Calculated properties

| compound | space group | method | result |
|---|---|---|---|
| hexagonal Mn<sub>2</sub>InC | P6<sub>3</sub>/mmc | r2SCAN meta-GGA | mass density 7.63 g/cm³; signed distance to the hull of all other phases (positive above) 52 meV/atom; cohesion energy 4.18 eV atom⁻¹; density of states at the Fermi level 0.27 per eV per atom |
| monoclinic Li<sub>3</sub>Mo<sub>4</sub>O<sub>5</sub>N<sub>3</sub> | Cm | r²SCANh | atomic volume 10.1 Å^3/atom |